Computed values

- LaMoO4Br (Pc): DFT (r2SCAN) electronic permittivity 4.38, ionic permittivity 9.91, refractive index 2.09, birefringence 0.036, reflectance below the gap 0.125, electronic polarisability 14.8 Å³ per formula unit
- MgCd4O5 (I-4, No. 82): hybrid DFT (HSE06) electronic permittivity 4.14, refractive index 2.03, birefringence 0.002, reflectance below the gap 0.116, electronic polarisability 18.6 Å³ per formula unit